a-InGaZnO₄ cooled at a rate of 3 × 10¹² K/s, O atom (bonded to 3 Ga; 2.98 Å from the defect) at interstitial H (charge -1; as H on metal; nearest metals Ga at 1.6 Å, Zn at 2.0 Å, Zn at 2.4 Å, Ga at 3.1 Å and Zn at 3.1 Å); HSE06 on r2SCAN geometries (remark: such values missed their lab check; a learned potential made the glass; usually not the lowest form at this charge); oxygen-17 quadrupolar coupling C_Q: 5.60 MHz